Relaxed structures from a DFT study of B on Al's site next to Ca on Al's site in AlN (P63mc)

They can include metastable forms, forms that only their symmetry keeps from distorting, and reference structures, such as a clean host or a free molecule. Many lattices were held, and may come from another functional. Learned potentials proposed many of the starting structures, and made any amorphous part.

A supercell with the defect (78 Al, 1 B, 1 Ca and 80 N atoms, charge -1), relaxed in r2SCAN:
160
Lattice="-12.4285 0 0 6.2142 -5.3817 9.9579 -1.5536 13.4542 0" pbc="T T T"
Al -12.395 1.706 0.003
Al -9.267 1.81 0.015
Al -3.089 1.793 0.008
Al -10.866 4.477 0.003
Al -1.533 4.459 0.002
Al -12.427 7.175 0.002
Al -6.22 7.181 0
Al -3.116 7.151 0.009
Al -10.942 9.937 0.005
Al -7.782 9.877 0.002
Al -9.293 12.594 0.017
Al -6.228 12.556 0.008
B -11.955 12.834 0.135
N -10.467 -0.656 1.584
N -1.802 -0.75 1.809
N -1.561 9.562 1.806
N -7.68 -0.879 1.905
N -4.697 -0.894 1.905
N -6.193 1.815 1.897
N 0.019 1.771 1.897
N -9.246 1.873 1.903
N -3.127 1.852 1.903
N -10.859 4.474 1.901
N -7.75 4.515 1.888
N -4.672 4.49 1.895
N -1.543 4.473 1.9
N -3.137 7.113 1.904
N 0.03 7.117 1.897
N -9.326 7.188 1.895
N -6.219 7.185 1.898
N -10.891 9.89 1.901
N -7.772 9.865 1.903
N -4.663 9.862 1.897
Ca -1.438 11.719 2.233
Al -10.791 0.971 2.446
Al -10.781 11.695 2.45
Al -7.73 0.914 2.489
Al -4.649 0.902 2.484
Al -1.597 0.924 2.482
Al -9.288 3.629 2.497
Al -6.211 3.6 2.492
Al -3.118 3.616 2.493
Al 0.009 3.577 2.48
Al -10.86 6.262 2.493
Al -7.768 6.299 2.484
Al -4.683 6.267 2.495
Al -1.553 6.272 2.483
Al -3.115 8.916 2.482
Al -0.007 8.91 2.477
Al -9.33 8.978 2.488
Al -6.212 8.973 2.491
Al -7.744 11.652 2.51
Al -4.689 11.676 2.483
N 1.57 0.887 4.347
N -9.322 -1.774 4.352
N -6.21 -1.803 4.41
N -3.112 -1.798 4.398
N -7.754 0.898 4.387
N -4.656 0.9 4.391
N -1.559 0.908 4.391
N -9.314 3.595 4.393
N -6.215 3.597 4.398
N -3.116 3.603 4.398
N 0.002 3.582 4.38
N -7.777 6.283 4.378
N -4.676 6.282 4.396
N -1.558 6.277 4.389
N 1.557 6.275 4.39
N -9.321 8.975 4.392
N -6.215 8.965 4.392
N -3.113 8.96 4.396
N 0.004 8.962 4.382
N 0.013 -1.785 4.556
Al -7.762 -0.896 4.978
Al -4.655 -0.896 4.985
Al -1.545 -0.9 4.982
Al 1.555 -0.896 5.008
Al -9.311 1.793 4.967
Al -6.207 1.799 4.979
Al -3.107 1.804 4.981
Al 0.007 1.782 4.96
Al -7.769 4.499 4.997
Al -4.666 4.5 4.997
Al -1.552 4.484 4.977
Al 1.553 4.481 4.975
Al -9.322 7.175 4.991
Al -6.232 7.172 4.987
Al -3.116 7.174 4.983
Al -0.002 7.176 4.974
Al -7.759 9.857 4.995
Al -4.658 9.863 4.982
Al -1.553 9.874 4.98
Al 1.545 9.876 4.959
N -6.188 -3.607 6.901
N -3.109 -3.599 6.893
N 0.006 -3.608 6.894
N 3.11 -3.58 6.862
N -7.754 -0.907 6.88
N -4.661 -0.896 6.884
N -1.573 -0.882 6.897
N 1.583 -0.884 6.902
N -6.213 1.794 6.875
N -3.114 1.814 6.885
N 0.005 1.789 6.866
N 3.11 1.783 6.861
N -7.776 4.485 6.886
N -4.67 4.516 6.903
N -1.558 4.485 6.876
N 1.543 4.476 6.863
N -9.329 7.171 6.882
N -6.25 7.159 6.874
N -3.126 7.172 6.89
N -0.01 7.175 6.868
Al 0.003 -1.791 7.422
Al -6.201 -1.81 7.476
Al -3.108 -1.796 7.467
Al 3.118 -1.796 7.479
Al -7.765 0.893 7.467
Al -4.661 0.899 7.47
Al -1.559 0.908 7.466
Al 1.558 0.902 7.476
Al -6.222 3.592 7.466
Al -3.121 3.61 7.477
Al -0.006 3.585 7.464
Al 3.096 3.579 7.458
Al -4.704 6.319 7.49
Al -1.562 6.281 7.463
Al 1.54 6.27 7.459
Al -6.197 8.918 7.49
Al -3.097 8.969 7.474
Al 0.008 8.966 7.468
Al 3.108 8.965 7.459
Al -7.786 6.272 7.579
N 4.668 -4.475 9.339
N 0.003 -1.783 9.346
N 3.057 3.531 9.335
N -6.208 3.58 9.344
N 1.487 6.259 9.336
N -4.561 -4.64 9.416
N -1.519 -4.466 9.375
N 1.571 -4.484 9.371
N -6.183 -1.848 9.378
N -3.104 -1.798 9.365
N 3.117 -1.794 9.372
N -4.66 0.89 9.366
N -1.569 0.92 9.367
N 1.54 0.891 9.368
N 4.667 0.879 9.369
N -3.15 3.641 9.378
N -0.025 3.587 9.363
N 4.539 6.205 9.432
N -1.578 6.283 9.358
N -4.756 6.443 9.416
Al -1.546 -0.883 9.942
Al 4.62 4.427 9.929
Al 1.546 4.479 9.948
Al 3.044 7.17 9.93
Al 0.029 -3.566 9.952
Al 1.554 -0.898 9.95
Al -3.126 1.823 9.953
